Formula & Symmetry & Case & Theory & Remark & Energy of formation [eV per atom] \\
\hline
tetragonal Hf3MoRu2 & P4/mmm & - & HSE & doubtful: it includes the strain energy of another functional's geometry & -0.63 \\
tetragonal SrCu2SiS4 & I-42m & - & GGA-PBEsol & - & -0.93 \\
monoclinic PdP2S6 & C2 & - & PET-MAD-S 1.6+D3(BJ) (machine-learned potential) & - & -0.33 \\
MgBeSe2 & I-42d & - & r²SCAN & - & -1.16 \\
CaCu4P2 & P42/mnm & - & PET-OMAD-S (machine-learned potential) & - & -0.50 \\
monoclinic InGa6N4Sb3 & Cm & - & r²SCAN & - & -0.05 \\
tetragonal Fe3CoNi & P4mm & - & SevenNet-0 (machine-learned potential) & - & -0.04 \\
tetragonal Ti4MoIr5 & P4/mmm & - & r2SCAN+SOC & doubtful: it includes the strain energy of another functional's geometry & -0.78 \\
cubic Ba2GaSn6 & Fm-3m & - & PET-OMAD-S (machine-learned potential) & - & -0.41 \\
tetragonal SrCa3Zn2 & P4mm & - & HSE & doubtful: it includes the strain energy of another functional's geometry & -0.12 \\
TiMo2Al & F-43m & - & PET-OMat-S (machine-learned potential) & - & -0.19 \\
rhombohedral Sn3PtS7Te & R3m & - & LAK & doubtful: it includes the strain energy of another functional's geometry & -0.42 \\
tetragonal Fe4CoNi15 & P4/mmm & - & r2SCAN+rVV10 & doubtful: it includes the strain energy of another functional's geometry & -0.10 \\
tetragonal PtCu6 & I4/mmm & - & GGA-PBEsol & - & -0.03 \\
trigonal RbPtO6I & P312 & - & r2SCAN+D3(BJ) & - & -0.83 \\
tetragonal TiNb2As & I-4 & - & SevenNet-l3i5 (machine-learned potential) & - & -0.51 \\
hexagonal FrLuS2 & P63/mmc & - & PET-MAD-S 1.6 (machine-learned potential) & - & -2.00 \\
monoclinic BaMn2Bi2 & P21/m & - & r²SCAN & not the ground state & -0.39 \\
rhombohedral Pd3Au3Ag3InSn5 & R3 & - & HSE & - & -0.22 \\
triclinic Ir4Sb3AsTe4 & P1 & - & r²SCAN & doubtful: two programs disagree under PBEsol & -0.49 \\
Sr4CaAl9 & R-3m & - & GGA-PBEsol & - & -0.26 \\
tetragonal TaNi2Al5 & I4/mmm & - & r²SCAN & - & -0.50 \\
Hg2SeTe & R3m & - & PET-MAD-S 1.6+D3(BJ) (machine-learned potential) & - & -0.21 \\
orthorhombic ScNiGa2 & Cmcm & - & optB88-vdW & doubtful: it includes the strain energy of another functional's geometry & -0.64 \\
rhombohedral Ti2V3Fe & R-3m & - & OFR2 & doubtful: it includes the strain energy of another functional's geometry & -0.15 \\
monoclinic WMo4S10 & Cm & atomically thin sheet, 1 layer & HSE06+D3(BJ) & doubtful: it includes the strain energy of another functional's geometry & -0.92 \\
tetragonal Sc8Ta & I4/mmm & - & SOGGA & doubtful: it includes the strain energy of another functional's geometry & 0.11 \\
Ti6N5 & C2/m & - & PET-MAD-S 1.6 (machine-learned potential) & - & -1.93 \\
PdNiIn3 & P-3m1 & - & DFT-LDA & doubtful: it includes the strain energy of another functional's geometry & -0.32 \\
V12GeAs3 & Fm-3 & - & DFT-LDA & doubtful: it includes the strain energy of another functional's geometry & -0.48 \\
tetragonal CaHfNi2 & P4/mmm & - & GGA-PBEsol & - & -0.31 \\
rhombohedral ZrTi6Sn2Si2 & R3m & - & PET-OMAD-S (machine-learned potential) & - & -0.56 \\